DFT results

Fe$_{2}$BiAlO$_{6}$ (#146), lead substitutional on bismuth, sublattice concentration 1/4 / DFT (PBEsol) / a-axis length 5.169 Å / c lattice constant 13.97 Å / average nearest-neighbor distance at the 6-coordinate dopant site 2.501 Å / volume change per atom -0.362 %
ordered Ge$_{0.375}$Si$_{0.625}$ (#6), arsenic substitutional on germanium (site 3 of 3), 16.7% As doping / DFT (PBE) / a-axis length 6.856 Å / cell parameter along the b axis 3.931 Å / c lattice constant 6.810 Å / average nearest-neighbor distance at the 4-coordinate dopant site 2.484 Å / volume change per atom -0.035 %
SmScIr<sub>4</sub> (F-43m), Fe<sub>Ir</sub>, dopant: Fe, 25% / DFT (PBEsol) / a-axis length 7.354 Å / average nearest-neighbor distance at the 6-coordinate dopant site 2.521 Å / volume change per atom -3.922 %
Sn2GeSi (P-4m2) / DFT (r2SCAN) / a-axis length 4.297 Å / c lattice constant 6.052 Å
AuLi$_{2}$P (#194) / DFT (PBE) / a-axis length 4.294 Å / c lattice constant 7.790 Å / density ρ 6.457 g/cc / average nearest-neighbour interatomic distance 2.528 Å / minimum interatomic distance 2.479 Å
Al$_{4}$NiIr$_{2}$Ru (#166), iron substitutional on aluminum (next to 4 Ir, 1 Ni and 3 Ru), 3.57% Fe doping / DFT (PBEsol) / a-axis length 4.188 Å / c lattice constant 20.45 Å / average nearest-neighbor distance at the 8-coordinate dopant site 2.570 Å / volume change per atom -0.063 %
ordered WSe$_{1.5}$Te$_{0.5}$ (#156), phosphorus substitutional on tellurium, 25% P doping / PBE+D3(BJ) / a-axis length 3.317 Å / c lattice constant 12.90 Å / average nearest-neighbor distance at the 3-coordinate dopant site 2.423 Å / volume change per atom -1.834 %
Hf, (11-20) film, about 10 Å thick / DFT (PBE) / a-axis length 5.063 Å / cell parameter along the b axis 5.555 Å / average nearest-neighbour interatomic distance 3.036 Å / distance between the outermost atomic planes 7.739 Å
Hf$_{4}$CN$_{2}$ (#139), sulfur substitutional on nitrogen, sublattice concentration 1/10 / DFT (r2SCAN) / a-axis length 4.573 Å / c lattice constant 9.312 Å / average nearest-neighbor distance at the 6-coordinate dopant site 2.452 Å / volume change per atom 2.623 %
Ti2Al5 (R-3m), Si substituting for Al (site 1 of 3), 20% Si / DFT (PBEsol) / a-axis length 2.869 Å / c lattice constant 47.06 Å / average nearest-neighbor distance at the 12-coordinate dopant site 2.779 Å / volume change per atom -2.674 %
CuPt-ordered In$_{0.5}$Al$_{0.5}$P (#160), zinc substitutional on indium, sublattice concentration 1/7 / DFT (PBE) / a-axis length 4.006 Å / c lattice constant 19.86 Å / average nearest-neighbor distance at the 4-coordinate dopant site 2.380 Å / volume change per atom -1.968 %
Ge$_{2}$As$_{2}$Te$_{5}$ (#164), bismuth substitutional on tellurium (next to 6 Ge), sublattice concentration 1/20 / rev-vdW-DF2 / a-axis length 4.135 Å / average nearest-neighbor distance at the 6-coordinate dopant site 2.950 Å / volume change per atom -0.931 %
In$_{3}$SbS$_{2}$Se$_{4}$ (#8), arsenic substitutional on selenium (site 4 of 4), 8.33% As doping / PBE+D3(BJ) / a-axis length 6.863 Å / cell parameter along the b axis 3.902 Å / c lattice constant 18.50 Å / average nearest-neighbor distance at the 3-coordinate dopant site 2.723 Å / volume change per atom -1.357 %
PtSe (#131), arsenic substitutional on selenium, sublattice concentration 1/16 / DFT (r2SCAN) / a-axis length 3.657 Å / c lattice constant 6.464 Å / average nearest-neighbor distance at the 4-coordinate dopant site 2.408 Å / volume change per atom -0.141 %
HfZrO4 (P-4m2), F substituting for O (next to 2 Zr), 1 in 16 / DFT (PBE) / a-axis length 3.623 Å / c lattice constant 5.240 Å / average nearest-neighbor distance at the 2-coordinate dopant site 2.162 Å / volume change per atom 0.678 %
ordered W$_{0.5}$Mo$_{0.5}$Al$_{5}$ (#149), tin substitutional on aluminum (site 3 of 5), sublattice concentration 1/30 / DFT (LDA) / a-axis length 4.876 Å / c lattice constant 8.795 Å / average nearest-neighbor distance at the 12-coordinate dopant site 2.823 Å / volume change per atom 1.349 %